Simulation summary

When ZrPtZn11 (space group C2/m) is calculated with DFT-r2SCAN, the mean Bader basin volume V_Bader of Zr is 16.4 Å³, the mean Bader basin volume V_Bader of Pt is 20.5 Å³ and the mean Bader basin volume V_Bader of Zn is 14.1 Å³. We ran r²SCAN+rVV10 on RbBaPaS4 (space group I4mm) and found that its mean Bader basin volume V_Bader of Rb is 28.6 Å³, its mean Bader basin volume V_Bader of Ba is 30.3 Å³, its mean Bader basin volume V_Bader of Pa is 18.1 Å³ and its mean Bader basin volume V_Bader of S is 35.1 Å³. We ran DFT-r2SCAN on sodium bromate (space group P213) and found that its mean Bader basin volume V_Bader of Na is 8.8 Å³, its mean Bader basin volume V_Bader of Br is 13.6 Å³ and its mean Bader basin volume V_Bader of O is 17.3 Å³. When rosiaite-type lead metaantimonate is calculated with DFT-r2SCAN, the mean Bader basin volume V_Bader of Pb is 22.3 Å³, the mean Bader basin volume V_Bader of Sb is 9.2 Å³ and the mean Bader basin volume V_Bader of O is 15.3 Å³. We ran DFT-r2SCAN on Y3Ni6Ga2 (space group Im-3m) and found that its mean Bader basin volume V_Bader of Y is 16.5 Å³, its mean Bader basin volume V_Bader of Ni is 14.5 Å³ and its mean Bader basin volume V_Bader of Ga is 17.6 Å³. We ran DFT-r2SCAN on Li3SrTcN3 (space group R-3) and found that its mean Bader basin volume V_Bader of Li is 3.1 Å³, its mean Bader basin volume V_Bader of Sr is 17.0 Å³, its mean Bader basin volume V_Bader of Tc is 15.1 Å³ and its mean Bader basin volume V_Bader of N is 18.3 Å³. We ran DFT-r2SCAN on BaZnIrO5 (space group C2/c) and found that its mean Bader basin volume V_Bader of Ba is 22.7 Å³, its mean Bader basin volume V_Bader of Zn is 11.1 Å³, its mean Bader basin volume V_Bader of Ir is 10.7 Å³ and its mean Bader basin volume V_Bader of O is 13.4 Å³. When (H3O)2SO4·6H2O (space group Cc) is calculated with r²SCAN+rVV10, the mean Bader basin volume V_Bader of H is 1.6 Å³, the mean Bader basin volume V_Bader of S is 3.6 Å³ and the mean Bader basin volume V_Bader of O is 18.4 Å³. When Cu15Al4Sn (space group P4/mmm) is calculated with DFT-r2SCAN, the mean Bader basin volume V_Bader of Cu is 13.5 Å³, the mean Bader basin volume V_Bader of Al is 7.4 Å³ and the mean Bader basin volume V_Bader of Sn is 17.1 Å³. We ran DFT-r2SCAN on Mn3Pt12In (space group P4/mmm) and found that its mean Bader basin volume V_Bader of Mn is 9.6 Å³, its mean Bader basin volume V_Bader of Pt is 16.9 Å³ and its mean Bader basin volume V_Bader of In is 12.6 Å³. We ran r²SCAN+rVV10 on ordered Rb0.5K0.375Li0.125Br (space group R-3m) and found that its mean Bader basin volume V_Bader of Rb is 29.2 Å³, its mean Bader basin volume V_Bader of K is 21.6 Å³, its mean Bader basin volume V_Bader of Li is 5.0 Å³ and its mean Bader basin volume V_Bader of Br is 47.4 Å³. We ran r²SCAN+rVV10 on KSbCl4 (space group C2/c) and found that its mean Bader basin volume V_Bader of K is 21.1 Å³, its mean Bader basin volume V_Bader of Sb is 20.0 Å³ and its mean Bader basin volume V_Bader of Cl is 32.2 Å³.